Calculated properties

* Hf5Fe6Al in Immm, 57Fe Mössbauer effect: DFT (r2SCAN) site-averaged ⁵⁷Fe isomer shift δIS referenced to bcc iron -0.08 mm/s
* TlCdFe2I8 in P1, 57Fe Mössbauer effect: r2SCAN+rVV10 site-averaged ⁵⁷Fe isomer shift δIS referenced to bcc iron 0.53 mm/s
* FeC3O3Se in P-1, 57Fe Mössbauer effect: r2SCAN+rVV10 site-averaged ⁵⁷Fe isomer shift δIS referenced to bcc iron -0.18 mm/s
* C11H8Fe2O8S3 in P-1, 57Fe Mössbauer effect: r2SCAN+rVV10 site-averaged ⁵⁷Fe isomer shift δIS referenced to bcc iron -0.20 mm/s